rev-vdW-DF2//r²SCAN+rVV10 gives the etch step *RuI + *I → RuI2(g) (the Ru is an adatom, and takes I from the terrace) on Ru(0001) with 4.0 I per nm² on its terrace (1.01 nm² cell) (remark: not checked against measurements; its electronic state is in doubt; the open-shell product is less sure) an effective barrier including desorption, defined as the largest rise from any state to a later state of 5.73 eV. rev-vdW-DF2//r²SCAN+rVV10 predicts that the ligand transfer F* + CCl4 → Cl* + CFCl3, which hands Cl to a top Al atom (originally bonded to 4 F and 2 O) on amorphous AlOF (1.39 nm² cell) (remark: r2SCAN+rVV10 missed its lab check on barriers; a higher saddle may lie on the way; includes a rearrangement after desorption; one site of one small amorphous model; the starting site has a lower form) has an effective barrier including desorption, defined as the largest rise from any state to a later state of 1.17 eV. rev-vdW-DF2//r²SCAN+rVV10 predicts that the ligand transfer F* + BF2Cl → Cl* + BF3, which hands Cl to a top Hf atom (originally bonded to 6 F) on HfF4(100) (1.52 nm² cell) (remark: r2SCAN+rVV10 missed its lab check on barriers; a more strongly bound state lies off this path) has an effective barrier including desorption, defined as the largest rise from any state to a later state of 0.10 eV. RPBE on rescaled rev-vdW-DF2 geometries gives outward migration of hydrogen at the Si/Ti-terminated (210) surface of TiSi (axes b < c < a, the most weakly bound atom of an adsorbed layer of 10.3 H atoms/nm² (10 per cell), with the others left on the surface, from its most stable site up to 2.15 Å deep to that on the surface) (remark: not checked against measurements; the saddle leads to a state with another adatom moved) an energy barrier for the entire pathway, neglecting zero-point vibrational energy of 0.57 eV. HSE06-D3(BJ)//r²SCAN+rVV10 gives the etch step *TiCl2 + *O + HF(g) + H2O(g) → *TiCl2-F + *O-H + H2O(g), where F is shared with Ti (HF splitting its H-F bond over TiCl2 and O, with H2O as the proton's relay) on chlorinated (110) face of rutile-phase TiO2 carrying 2.6 terminally bound and 2.6 bridge-bonded chlorine atoms per nm² (initial bond lengths of one Ti at the site: Ti–O 1.83, 1.84, 1.96, 2.01 Å and Ti–Cl 2.47, 2.50 Å, 1.15 nm² cell) (remark: not checked against measurements; a barrierless path may exist; a higher saddle may lie on the way; includes the strain of a crowded layer; other bonds change too; sensitive to the slab's thickness; the barrier may be largely the molecule's release from another site; the saddle covers only a later part of the step) an effective barrier including desorption, defined as the largest rise from any state to a later state of 1.68 eV. r²SCAN+rVV10 on rescaled rev-vdW-DF2 geometries predicts that near-surface diffusion of O deeper into Al/Ru-terminated RuAl(110) (O coverage 10.5 nm⁻² (8 per cell), least strongly bound atom, lowest-energy adsorption site → lowest-energy subsurface site (depth ≤ 2.15 Å), others stay on the surface) (remark: not checked against measurements; the slab may have a lower magnetic state; the saddle leads to a state with another adatom moved) has an energy barrier for the entire pathway, neglecting zero-point vibrational energy of 1.36 eV. HSE06-D3(BJ)//r²SCAN+rVV10 gives the etch step (*O)3SiCl + HCl(g) + H2O(g) → (*O)2SiCl2 + *OH + H2O(g) (HCl breaking the Si-O back bond, with H2O as the proton's relay) on OH-terminated SiO2(101) (α-cristobalite, single silanols, 4.9 OH nm⁻²) (1.63 nm² surface cell) (remark: r2SCAN+rVV10 missed its lab check on barriers; a better way to the gas may need less; a higher saddle may lie on the way; a lower path may exist; a proton is already shared or passed in the adsorbed state) an overall reaction barrier, taken as the greatest climb from any state to a later one on the energy profile including desorption of 2.25 eV. HSE06-D3(BJ)//r²SCAN+rVV10 predicts that the ligand transfer F* + SiCl4 → Cl* + SiFCl3, which hands Cl to a top Mg atom (originally bonded to 5 F) on (110) MgF2 (1.58 nm² surface cell) (remark: r2SCAN+rVV10 missed its lab check on barriers; a more strongly bound state lies off this path) has an effective barrier including desorption, defined as the largest rise from any state to a later state of 0.71 eV. r²SCAN+rVV10 on rescaled rev-vdW-DF2 geometries predicts that O diffusion toward the bulk at the Si-terminated PtSi(011) surface (axes b < a < c, 1.3 O atoms/nm², from its most stable site up to 2.37 Å deep to that 2.37 to 4.73 Å deep) (remark: not checked against measurements; metastable, as a structure with a displaced host atom lies lower) has an energy barrier for the entire pathway, neglecting zero-point vibrational energy of 1.42 eV. rev-vdW-DF2 gives H diffusion toward the bulk at the Cu(100) surface (H coverage 15.4 nm⁻² (9 per cell), least strongly bound atom, lowest-energy adsorption site → lowest-energy subsurface site (depth ≤ 2.15 Å), others stay on the surface) (remark: not checked against measurements; a lower minimum on the outer side makes the barrier from there higher; the saddle leads to a state with another adatom moved) an energy barrier for the entire pathway, neglecting zero-point vibrational energy of 0.30 eV. HSE06-D3(BJ)//r²SCAN+rVV10 predicts that the ligand transfer F* + Ga(CH3)3 → CH3* + GaF(CH3)2, which hands CH3 to a top Al atom (originally bonded to 6 F) on 6-coordinate surface site on α-AlF3(01-12) (1.92 nm² surface cell) (remark: r2SCAN+rVV10 missed its lab check on barriers; a higher saddle may lie on the way; a more strongly bound state lies off this path; the barrier may be largely the molecule's release from another site; the saddle may be that of another motion) has an effective barrier including desorption, defined as the largest rise from any state to a later state of 2.20 eV. rev-vdW-DF2//r²SCAN+rVV10 gives the etch step (*Si)GeH2Cl + H(g) → *Si• + GeH3Cl(g) (H• breaking the last Ge-Si back bond, from the Ge side) on Si(111) surface with each topmost Si atom bonded to one H atom (1.15 nm² surface cell) (remark: r2SCAN+rVV10 missed its lab check on barriers; for an etchant aimed at that atom, though a free one may go elsewhere; no saddle was found; semilocal DFT tends to lower or remove radicals' barriers) an overall reaction barrier, taken as the greatest climb from any state to a later one on the energy profile including desorption of 0.27 eV. BEEF-vdW on rescaled rev-vdW-DF2 geometries predicts that out-diffusion of phosphorus at the C54-TiSi2(111) surface with Si termination (axes chosen so that a < b < c, 1.5 phosphorus atoms per square nanometre, from its most stable site down to 2.15 Å below to its most stable site on the surface) (remark: not checked against measurements; the clean surface is partly reconstructed; a host atom moved far off its site; metastable, as a structure with a displaced host atom lies over 1 eV lower; the saddle leads to a state with a displaced host atom) has an energy barrier for the entire pathway, neglecting zero-point vibrational energy of 0.66 eV. RPBE//r²SCAN+rVV10 gives the etch step *Ga + *OH + HCl(g) + H2O(g) → *Ga-Cl + H2O(g) + H2O(g) (HCl turning OH into H2O, with H2O as the proton's relay) on GaAs (110) slab with every top Ga bonded to one OH and every top As to one H (1.35 nm² surface cell) (remark: not checked against measurements; a better way to the gas may need less; a higher saddle may lie on the way; a lower path may exist; the saddle covers only a later part of the step; the saddle may be that of another motion; the surface is metastable, as it has a lower form) an effective barrier including desorption, defined as the largest rise from any state to a later state of 0.48 eV. r²SCAN+rVV10 on rescaled rev-vdW-DF2 geometries gives O diffusion toward the bulk at the Rh(111) surface (O coverage 14.2 nm⁻² (8 per cell), least strongly bound atom, lowest-energy adsorption site → lowest-energy subsurface site (depth ≤ 2.15 Å), others stay on the surface) (remark: not checked against measurements; the slab may have a lower magnetic state; the saddle leads to a state with a displaced host atom) an energy barrier for the entire pathway, neglecting zero-point vibrational energy of 2.75 eV. HSE06-D3(BJ)//r²SCAN+rVV10 predicts that the reaction NH3(g) + C2H5* → NH2* + C2H6(g) (exchange with a surface group; the molecule's H atom bonds to the surface group's C atom, and the rest of the molecule stays on the surface) at a surface In atom on otherwise bare InN(11-20) (adjacent N-H group, surface supercell of 1.40 nm²) (remark: not checked against measurements; the barrier may be largely the molecule's release from another site; the path ends above the lowest product, and the step's own rise may be far lower) has an energetic span of the reaction path, desorption included (largest rise from any state to a later one) of 1.90 eV. RPBE on rescaled rev-vdW-DF2 geometries predicts that C diffusion toward the bulk at the Ti(0001) surface (1.9 × 10¹⁴ C atoms/cm², from the preferred adsorption site to the preferred site up to 2.15 Å below the surface) (remark: the same calculation in rev-vdW-DF2 missed its lab check; magnetic, but relaxed without spin) has an energy barrier for the entire pathway, neglecting zero-point vibrational energy of 0.21 eV. r²SCAN+rVV10 predicts that the reaction N-H* + SiBr4 → N-SiBr3* + HBr (first ligand exchange) on β-Si3N4(0001) with 6.0 NH2 and 6.0 NH per nm² (1.50 nm² cell) (remark: this method missed its lab check on barriers; includes a rearrangement after desorption) has an overall barrier for reaction and desorption, taken as the largest uphill energy difference from any earlier to any later state of 0.34 eV. RPBE//r²SCAN+rVV10 predicts that the ligand transfer F* + SiHCl(CH3)2 → Cl* + SiHF(CH3)2, which hands Cl to a top Hf atom (originally bonded to 6 F) on amorphous HfOF2 (1.39 nm² cell) (remark: r2SCAN+rVV10 missed its lab check on barriers; a higher saddle may lie on the way; a more strongly bound state lies off this path; one site of one small amorphous model; the barrier may be largely the molecule's release from another site) has an effective barrier including desorption, defined as the largest rise from any state to a later state of 0.89 eV. RPBE//r²SCAN+rVV10 gives the ligand transfer F* + AlCl(CH3)2 → Cl* + AlF(CH3)2, which hands Cl to a top In atom (originally bonded to 6 F; already with 1 Cl in place of as many F) on (01-12) InF3 (1.17 nm² surface cell) (remark: r2SCAN+rVV10 missed its lab check on barriers; a barrierless path may exist; a higher saddle may lie on the way; a lower path may exist; a more strongly bound state lies off this path; other bonds change too; the barrier may be largely the molecule's release from another site) an effective barrier including desorption, defined as the largest rise from any state to a later state of 1.89 eV. RPBE//r²SCAN+rVV10 predicts that the reaction O-H* + ZrCp(NMe2)3 → O-Zr(C5H5)(NMe2)2* + HNMe2 (first ligand exchange) on hydroxylated β-Ga2O3(010) with 5.8 terminal and 5.8 bridging OH/nm² (1.37 nm² surface cell) (remark: r2SCAN+rVV10 missed its lab check on barriers; a barrierless path may exist; a lower path may exist; the path ends above the lowest product, and the step's own rise may be far lower) has an energetic span of the reaction path, desorption included (largest rise from any state to a later one) of 1.46 eV. BEEF-vdW on rescaled rev-vdW-DF2 geometries gives near-surface diffusion of F deeper into Si/Ti-terminated Ti5Si3(0001) (2.1 × 10¹⁴ F atoms/cm², from the preferred adsorption site to the preferred site up to 2.15 Å below the surface) (remark: not checked against measurements; not fully relaxed) an energy barrier for the entire pathway, neglecting zero-point vibrational energy of 2.01 eV. ωB97M-V//r²SCAN+rVV10 predicts that the etch step *Ga + *OH + HCl(g) + H2O(g) → *Ga-Cl + H2O(g) + H2O(g) (HCl turning OH into H2O, with H2O as the proton's relay) on GaN(0001) surface with 3/4 ML OH and 1/4 ML H2O atop the surface Ga atoms (1.05 nm² surface cell) (remark: not checked against measurements; a barrierless path may exist; a higher saddle may lie on the way; the polar slab has an unscreened field; the saddle may be that of another motion; the surface is metastable, as it has a lower form) has an effective barrier including desorption, defined as the largest rise from any state to a later state of 0.71 eV. rev-vdW-DF2 predicts that N diffusion toward the bulk at the Pt(111) surface (weakest-bound N_ads of 5 per cell (10.6 atoms nm⁻²), starting in the first 2.15 Å below the surface and ending 2.15–4.3 Å below it, both at minimum-energy sites, coadsorbates staying on the surface) (remark: not checked against measurements) has an energy barrier for the entire pathway, neglecting zero-point vibrational energy of 1.15 eV, a ΔZPE‡ of -0.05 eV and a pre-exponential factor at 300 °C of 1.1e+13 s⁻¹. rev-vdW-DF2//r²SCAN+rVV10 predicts that the reaction O-H* + Ta(NtBu)(NEt2)3 → O-Ta(NtBu)(NEt2)2* + HNEt2 (first ligand exchange) on amorphous Ta2O5 with 4.7 OH per nm² (1.27 nm² cell) (remark: r2SCAN+rVV10 missed its lab check on barriers; no saddle was found; one patch of a glass that a learned potential made; the barrier from the intact adsorbed state is unknown) has an energetic span of the reaction path, desorption included (largest rise from any state to a later one) of 0.64 eV. rev-vdW-DF2//r²SCAN+rVV10 predicts that the ligand transfer F* + TiCl4 → Cl* + TiFCl3, which hands Cl to the added Zn atom (originally bonded to 5 F) on ZnF2(110) with one added ZnF2 unit (1.65 nm² cell) (remark: r2SCAN+rVV10 missed its lab check on barriers; a higher saddle may lie on the way; a lower path may exist; a more strongly bound state lies off this path; the product has a lower form; the saddle may be that of another motion) has an effective barrier including desorption, defined as the largest rise from any state to a later state of 1.02 eV. r²SCAN+rVV10 gives the etch step *Zn + *OH + HI(g) → *Zn-I + H2O(g) (HI turning OH into H2O) on ZnO(0001) (wurtzite), hydroxylated with 5.6 bridging OH/nm² (1.08 nm² surface cell) (remark: not checked against measurements; a better way to the gas may need less; no saddle was found; the polar slab has an unscreened field) an overall reaction barrier, taken as the greatest climb from any state to a later one on the energy profile including desorption of 1.16 eV. RPBE//r²SCAN+rVV10 predicts that the ligand transfer F* + Ga(NMe2)3 → NMe2* + GaF(NMe2)2, which hands NMe2 to a top Zr atom (originally bonded to 6 F) on β-ZrF4(-111) (1.80 nm² cell) (remark: r2SCAN+rVV10 missed its lab check on barriers; a higher saddle may lie on the way; a lower path may exist; a more strongly bound state lies off this path) has an effective barrier including desorption, defined as the largest rise from any state to a later state of 1.12 eV. ωB97M-V//r²SCAN+rVV10 predicts that the ligand transfer F* + AlCl3 → Cl* + AlFCl2, which hands Cl to a top Zr atom (originally bonded to 5 F and 3 O) on fluorinated monoclinic ZrO2(-111) surface at a F coverage of 18.0 nm⁻² (1.33 nm² surface cell) (remark: r2SCAN+rVV10 missed its lab check on barriers; a higher saddle may lie on the way; a more strongly bound state lies off this path; the starting site has a lower form; the surface is metastable, as it has a lower form) has an effective barrier including desorption, defined as the largest rise from any state to a later state of 1.73 eV. r²SCAN+rVV10 gives the etch step *Al + *OH + HF(g) → *Al-F + H2O(g) (HF turning OH into H2O) on amorphous Al2O3 with an OH coverage of 7.2 nm⁻² (1.11 nm² surface cell) (remark: not checked against measurements; a barrierless path may exist; a better way to the gas may need less; one patch of a glass that a learned potential made; other bonds change too; the surface is metastable, as it has a lower form) an effective barrier including desorption, defined as the largest rise from any state to a later state of 0.96 eV. r²SCAN+rVV10 on rescaled rev-vdW-DF2 geometries gives inward diffusion of N at the Si-terminated NiSi2(111) surface (the most weakly bound atom of an adsorbed layer of 5.9 N atoms/nm² (3 per cell), with the others left on the surface, from its most stable site up to 2.58 Å deep to that 2.58 to 5.16 Å deep) (remark: not checked against measurements; the layer reconstructs the surface, and other reconstructions may be lower; a whole plane shifted sideways, so it may depend on the slab's size) an energy barrier for the entire pathway, neglecting zero-point vibrational energy of 1.86 eV. rev-vdW-DF2//r²SCAN+rVV10 predicts that the reaction O-Hf(C5H5)(NMe2)2* + H2O → O-Hf(C5H5)(NMe2)(OH)* + HNMe2 (co-reactant's ligand exchange; following O-H* + HfCp(NMe2)3 → O-Hf(C5H5)(NMe2)2* + HNMe2; the grafted Hf is bonded to two O of the surface) on amorphous InGaZnO4 with 6.9 OH/nm² (1.16 nm² surface cell) (remark: r2SCAN+rVV10 missed its lab check on barriers; a higher saddle may lie on the way; a lower path may exist; one patch of a glass that a learned potential made; the path ends above the lowest product, and the step's own rise may be far lower; the saddle may be that of another motion) has an energetic span of the reaction path, desorption included (largest rise from any state to a later one) of 1.69 eV.